Simulation summary

(11-20)-oriented Cd$_{2}$SeTe surface (P3m1), slab thickness = 4.5 Å by RPBE → electron affinity 3.44 eV
hafnium zirconium nitride (HfZrN) (Cmmm), (100) surface, slab thickness = 15.0 Å by r²SCAN → work function 3.57 eV